Formula; System; Functional; Remark; Result
amorphous Al2O3 bearing 7.2 OH groups per square nanometer; "surface Al atom (bonded to 5 O, and to Cl of the adsorbate; 2.0 Å below the adsorbate-free surface's top heavy atom) beside intact adsorbed ZrCl4, adsorbate coverage of 0.90 per nm²"; HSE06 ΔSCF on r2SCAN+rVV10 geometries; "its lab check passed, but had no case like this; one small patch, and a learned potential made the glass; the surface is metastable, as it has a lower form; its calibration, in a metal, may not carry over; a bond of the surface opens"; Al 2p3/2 XPS binding energy referred to the vacuum level of the surface before adsorption and calibrated to a single measured peak 79.75 eV
clean NiAl(110); "surface Al atom (bonded to 6 Ni and 2 Al, and to F of the adsorbate; 0.2 Å above the adsorbate-free surface's top heavy atom) beside reacted CF3 (split into CF2 (on Ni) and F (on Al)), adsorbate coverage of 1.08 per nm²"; r2SCAN ΔSCF on r2SCAN+rVV10 geometries; "its lab check passed, but had no case like this; its calibration, in a metal, may not carry over; other products may be lower"; BE(Al 2p3/2) relative to the Fermi edge with single-line experimental calibration 72.79 eV
bare RuAl(110); "surface Al atom (bonded to 6 Ru and 4 Al, and to Br of the adsorbate; 0.1 Å below the adsorbate-free surface's top heavy atom; one of 2 alike) beside reacted SiBr4 (split into BrSi (on Ru), 2 × Br (on Al and Ru) and Br (on Ru)), coverage 1.00 per nm²"; r2SCAN ΔSCF on r2SCAN+rVV10 geometries; "its lab check passed, but had no case like this; its calibration, in a metal, may not carry over; other products may be lower"; BE(Al 2p3/2) relative to the Fermi edge with single-line experimental calibration 72.33 eV
clean AlN(10-10); "surface Al atom (bonded to 3 N, and to Cl of the adsorbate; level with the adsorbate-free surface's top heavy atom; one of 2 alike) beside intact adsorbed AlCl3, adsorbate coverage of 1.08 per nm²"; r2SCAN ΔSCF on r2SCAN+rVV10 geometries; "its lab check passed, but had no case like this; its calibration, in a metal, may not carry over; at best metastable, as a reacted form is lower"; Al 2p3/2 XPS binding energy referred to the vacuum level of the surface before adsorption and calibrated to a single measured peak 78.03 eV
bare Ir(111) surface; Al atom (bonded to 2 C, and to 3 Ir of the surface) of intact adsorbed AlEt3, adsorbate coverage of 0.98 per nm²; PBEsol ΔSCF on r2SCAN+rVV10 geometries; "its lab check passed, but had no case like this; partly dissociated, with a bond stretched by over 18%; its calibration, in a metal, may not carry over"; BE(Al 2p3/2) relative to the Fermi edge with single-line experimental calibration 72.79 eV
bare Al(111) surface; "surface Al atom (bonded to 9 Al, and to O of the adsorbate; level with the adsorbate-free surface's top heavy atom; one of 4 alike) beside reacted O2 (split into 2 × O (on Al)), adsorbate coverage of 0.91 per nm²"; RPBE ΔSCF on r2SCAN+rVV10 geometries; "its lab check passed, but had no case like this; other products may be lower"; "BE(Al 2p3/2) relative to the Fermi edge with single-line experimental calibration 73.07 eV; EB(Al 2p3/2) − EB(substrate Al 2p3/2) 0.42 eV"